First-principles data

| formula | space group | case | functional | remark | result |
|---|---|---|---|---|---|
| Ca3IrAl3Si2 | P-62m, #189 | - | rMS-RPBEl | doubtful: it includes the strain energy of another functional's geometry | ΔHf -0.48 eV/atom |
| Hf4Zr2CN5 | C2/m, #12 | V_N (q = 0) (site 3 of 3), 36-atom cell | r2SCAN | - | average nearest-neighbor outward relaxation at the defect site 0.049 angstrom; greatest distance moved by any host atom 0.074 angstrom |
| TiS3 | P21/m | Ru substituting for Ti, 1 in 8 | r2SCAN+rVV10 | - | substitution energy E_sub 4.23 eV |
| Mg2Zn8Se2Te3S5 | Pm, #6 | - | PBEsol+D3(BJ) | - | electron band mass 0.14 mₑ |
| Cs2AgPbBr5Cl | I4mm, #107 | - | LDA | - | DOS near EF (about ±0.4 eV) 0.146 states/eV per atom; ΔE_mix vs. I4/m Cs2AgPbCl6 and I4/m Cs2AgPbBr6 2.698 meV per atom |
| Cd4MnS4Se | I-4, #82 | (100) surface plane, 4.6 Å film | HISS | - | largest local magnetic moment (spin contribution) 4.469 μ_B |
| SrScP | - | slab cut parallel to the (100) plane, about 10 Å thick (on the ordered crystal's own axes), with Zr for the outermost Sc | HSE12s+SOC | - | work function 3.34 eV |
| Y21Se12Cl2 | P-1 | middle pair | r2SCAN+rVV10 | - | DOS near EF (about ±0.4 eV) 0.667 states/eV per atom; pairwise interaction energy ΔE_int (positive = repulsive) 0.075 eV |
| Fe2Co | I4/mmm | (110) surface, 4.0 Å film | PBEsol | - | work function 4.87 eV |
| Sr2NiGe | R3m | (11-20) surface, 4.2 Å film | PBEsol | - | work function 2.87 eV |
| Zr2N2Se | P6_3/mmc, #194 | Si_N, 1 in 16 | BLYP | doubtful: it includes the strain energy of another functional's geometry | substitution energy E_sub 6.27 eV |
| La2Cl5At | Pm, #6 | Cl_At (q = 0), 32-atom cell | DD-r2SCANH | - | calculated widest band gap in the vicinity of the Fermi level 5.176 eV; calculated ε(lowest unoccupied) − ε(highest occupied) 5.176 eV |
| Sc2Cu2Sn | P4/mbm | - | r2SCAN | - | DOS near EF (about ±0.2 eV) 0.414 states/eV per atom |
| Co2Pt3Ni | P-3m1 | (0001) surface, 12.9 Å film | PBEsol | - | magnetic moment 0.90 Bohr magnetons per atom |
| Sc2CoSiGe | C2/m, #12 | (010) surface plane, 3.9 Å film | r2SCAN | - | surface energy 1.97 J m⁻² |
| MgGa5 | C2/m, #12 | (110) surface plane, 11.0 Å film | r2SCAN | - | work function 4.30 eV |
| magnesium zirconate (MgZrO3) | R-3, #148 | (10-11) surface plane, 8.8 Å film | PBEsol | - | calculated energy band gap 3.70 eV |
| WSnS2Te2 | P1, #1 | - | HISS | - | DOS near EF (about ±0.4 eV) 0.166 states/eV per atom |
| WRh2 | I41/amd | (001) surface, 5.7 Å film | r2SCAN+SOC | - | DOS near EF (about ±0.2 eV) 1.024 states/eV per atom |
| RhAuIn4 | P4/mmm, #123 | (101) surface plane, 11.1 Å film | BLYP | - | DOS near EF (about ±0.2 eV) 0.564 states/eV per atom |
| BaCu2Si | P6_3/mmc, #194 | (10-10) surface plane, 7.2 Å film | PBEsol | - | surface energy 1.13 J m⁻² |
| PbSiGe6 | I-4 | - | PET-OMat-S (machine-learned potential) | - | K0 52 GPa |
| MnCo2 | Cmcm | - | r2SCAN | - | minimum optical phonon frequency ω_min at the Γ point (imaginary modes negative) 151.7 1/cm |
| HfV2WO10 | P4, #75 | Vac_V (q = 0), 28-atom cell | vdW-DF-cx | - | total spin magnetic moment of the cell 1 μ_B; largest local magnetic moment (spin contribution) 0.222 μ_B |
| CaLaCuTe3 | Cmcm, #63 | - | r2SCAN | - | calculated widest band gap in the vicinity of the Fermi level 1.016 eV; calculated ε(lowest unoccupied) − ε(highest occupied) 1.016 eV |
| Ba4SrIn6 | P-6m2, #187 | Al_In (10-fold site), 1 in 18 | r2SCAN+SOC | - | DOS near EF (about ±0.4 eV) 0.644 states/eV per atom |
| Ba4PdCuZn2 | P-6m2 | Ga substituting for Zn (next to 3 Pd), 1 in 8 | HSE06 | - | substitution energy E_sub -0.34 eV |
| LiTiIrSi | F-43m, #216 | V_Si (q = 0), 64-atom cell | r2SCAN+rVV10 | - | total spin magnetic moment of the cell 2 μ_B; largest local magnetic moment (spin contribution) 0.148 μ_B |
| La2Pd2Pb | P4/mbm, #127 | Au_Pd, 1 in 12 | AM05 | doubtful: it includes the strain energy of another functional's geometry | substitution energy E_sub 0.02 eV |
| SnGeBi4Se8 | Cm, #8 | - | vdW-DF2 | - | volume 32.3 Å3/atom |
| FeCo5 | P-62m | - | HSE06 | doubtful: the cells may be in different spin or electronic states, so their differences needn't come from the stated change | magnetic moment 2.05 Bohr magnetons per atom |
| Zr3SOSe3Te | Cm | - | rev-vdW-DF2 | - | volume 24.9 Å3/atom |